Simulation summary

InGa3S4 [P3m1], on the lattice of InGa3Se4
functional: DFT-LDA
CBM effective mass: 0.14 m0

Na2MgC2O6 [R-3, #148], at 7.5 GPa
functional: DFT (r2SCAN)
CBM effective mass: 1.29 m0

Hf2ZrTiO8 [C222, #21]
functional: DFT (PBEsol)
CBM effective mass: 0.85 m0

ordered Ge0.5Sn0.5O2 [Cmmm, #65]
functional: DFT (PBE)
CBM effective mass: 0.17 m0

MnO [R-3m, #166], -1.5% biaxial strain in the (0001) plane
functional: DFT (r2SCAN)
CBM effective mass: 0.33 m0

MgCr2O4 [Cmc2_1, #36], -0.5% uniaxial strain along [001]
functional: DFT (PBE)
CBM effective mass: 2.02 m0

beta-tridymite SiO2 [P6_3/mmc, #194], +2.4% uniaxial strain along [11-20]
functional: DFT (PBEsol)
CBM effective mass: 0.57 m0
experiment: SiO2 (amorphous): electron mass = 0.5 m_e (film, tunnelling effective mass, thermally grown thin oxide, Fowler-Nordheim tunnelling)

Hf3Si3N8 [P-6, #174]
functional: optB88-vdW
CBM effective mass: 0.43 m0